Q: What does r²SCAN give for interstitial H in alpha-Al2O3 in R-3c (charge +1, atom: Al with 6 O at 1.77 to 2.18 Å, 2.0 Å from the defect)?
A: The ground-state Bader charge of Al is 2.50 e and the Al Bader charge variation ΔQ with respect to the perfect lattice is -0.01 e.

Task: estimate the r2SCAN on r2SCAN+rVV10 geometries result for an Al atom (bonded to 3 Cl, and to 2 N and Al of the surface) of intact adsorbed AlCl3 on clean AlN(10-10) surface (coverage = 1.08/nm2) (remark: at best metastable, as a reacted form is lower).
Answer: ground-state Bader charge of Al 2.40 e, q_Bader(Al) with the core hole (hole charge included) 2.44 e and Bader electrons gained by the adsorbate upon core-hole creation (overestimates the charge transfer) 0.47